According to r2SCAN meta-GGA, Mg6TiO8 (Fm-3m) has a shear modulus G of 109 GPa and a Young modulus of 263 GPa.